| compound | symmetry | theory | V/N [A^3/atom] |
|---|---|---|---|
| La6CoIn2 | Amm2 | DFT-r2SCAN | 31.5 |
| L10 FePd | - | DFT-r2SCAN | 13.7 |
| triclinic KSrCeBiO6 | No. 2 | DFT-r2SCAN | 15.4 |
| trigonal SnB2O3F2 | No. 157 | DFT-r2SCAN | 10.5 |